## monoclinic SbAs3Se6 (P21)
r²SCAN+rVV10 results
bulk modulus B: 20 GPa

## AgHg2AlTe4 (I-42m)
r²SCAN results
bulk modulus B: 43 GPa

## CuPdAsSe2 (Cmc21)
r²SCAN results
bulk modulus B: 92 GPa

## orthorhombic Er4Ni3Ge (Pmm2)
r²SCAN results
bulk modulus B: 87 GPa

## Pt11CuGe24 (P2/m)
r²SCAN results
bulk modulus B: 124 GPa

## trigonal Ca5Nb4O15 (P-3c1)
r²SCAN results
bulk modulus B: 149 GPa

## NaCl-type ThC
r²SCAN results
bulk modulus B: 139 GPa
observed: bulk modulus 109 GPa

## triclinic CrNb8Mo3O32 (P1)
r²SCAN results
bulk modulus B: 133 GPa